First-principles data

[r2SCAN+rVV10 with independent particles and HSE06's gap, where absorption reaches 1 per μm] TaSe2Br2 (C2/m) (remark: by direct transitions alone, 0.15 eV above the indirect gap): optical absorption edge taken at α = 1 μm⁻¹ = 1.56 eV
[r2SCAN+rVV10 with independent particles and HSE06's gap, where absorption reaches 1 per μm] indium(II) telluride (P63/mmc): optical absorption edge taken at α = 1 μm⁻¹ = 1.20 eV